DFT results

compound, symmetry, case, theory, remark, magnetic moment [μB per atom], lab value
Sc3Cu4, I4/mmm, -1.6% biaxial strain in the (001) plane, r2SCAN+rVV10, -, 0.1, -
VFeCoGa, "F-43m, cubic", +1.6% strain applied along the [001] axis, WC, -, 0.2, -
MgRh4CoGa2, P4/mmm, +2.4% shear strain between [001] and [110], DFT-LDA, -, 0.4, -
BaLaMn2S5, "P4/mmm, tetragonal", under 4 GPa, HSE06 hybrid DFT, -, 1.0, -
MnN2Se2, "P-3m1, trigonal", -, vdW-DF-cx, -, 0.6, -
ScTi2AlO6, "R3, rhombohedral", constrained to the ScTi2VO6 lattice, MS0, -, 0.2, -
YCr4C4, "I4/m, tetragonal", -, vdW-DF2, doubtful, 0.0, -
TiVF6, I4/mmm, -, DFT (PBEsol), -, 0.0, -
cubic perovskite RbNiF3, -, -, LAK, -, 0.0, "RbNiF3 (6H hexagonal perovskite, P63/mmc): saturation moment per atom 0.152 μB (4.2 K)"
Ta2MnSe4, C2/m, spins parallel, LDA (VWN), -, 0.6, -
Fe2NiPt, "P4/mmm, tetragonal", -, DFT-LDA, -, 1.5, -
FeNi3, "I4/mmm, tetragonal", constrained to the FePd3 lattice, HSEsol, -, 1.5, "unstrained Fe0.25Ni0.75 (Pm-3m): saturation moment per atom 1.22 μB (single crystal, 300 K, atomically ordered, volume magnetization)"
Cs2KVF6, "Fm-3m, cubic", -, r2SCAN meta-GGA, -, 0.2, -
MnGe, "Pm-3m, cubic", -, HSE12s, -, 2.2, "MnGe (B20, P213): saturation moment per atom 0.95 μB (in a saturating field, 5 K, approximate; field-induced technical saturation above about 13 T, helimagnet, magnetization curves)"
CoNi3PbGe, "P3m1, trigonal", -, DFT-LDA, -, 0.0, -
Co3Ni2, "P-3m1, trigonal", -, BEEF-vdW, -, 1.2, "Co0.6Ni0.4 (alloy, Fm-3m): saturation moment per atom 1.33 μB"
TiAu2, "I4/mmm, tetragonal", +1.5% biaxial (110) strain at constant perpendicular cell length, AM05, doubtful: the smearing may have much effect on the result, 0.1, -
CrFe2Ni5, "I4/mmm, tetragonal", under biaxial strain of -1% in the (001) plane, optB86b-vdW, doubtful, 0.6, -
Mn2Au3, I4/mmm, -, DFT (PBEsol), -, 1.6, -
Re2VS4Se2, "P3m1, trigonal", -, rev-vdW-DF2, -, 0.2, -
FeNiMn2O6, "R3, rhombohedral", constrained to the FeNiTi2O6 lattice, HSE06 hybrid DFT, -, 1.2, -
MnCo5Ga6, "Cmmm, orthorhombic", -, DFT (PBEsol), -, 0.1, -
Hf2MoCoIr2Si3, "Amm2, orthorhombic", -, r2SCAN-L, -, 0.1, -
Tl2LiCrH6, P-3m1, -, WC, -, 0.3, -
ScCo2Sn, "Fm-3m, cubic", -, SOGGA, -, 0.3, saturation moment per atom 0.255 μB (at 4.2 or 5 K)
Co2Cu3Ni3, "Pm, monoclinic", -, HSE06 hybrid DFT, -, 0.7, -
VPd5, "Cmmm, orthorhombic", under biaxial strain of -1.6% in the (100) plane, DFT (PBEsol), -, 0.1, -
Na3CrF6, "P-31c, trigonal", -, DFT-LDA, -, 0.3, -
Y2Nb3FeGe4, "C222, orthorhombic", -, v2-sregTM, -, 0.3, -
Cs2OsCl2Br4, "I4/mmm, tetragonal", -, v2-sregTM, -, 0.2, -
RuFe3Cd4, "P4/mmm, tetragonal", -, DFT-LDA, -, 1.0, -
VCo, Pm-3m, -1.5% uniaxial strain along [111], DFT-LDA, -, 0.8, -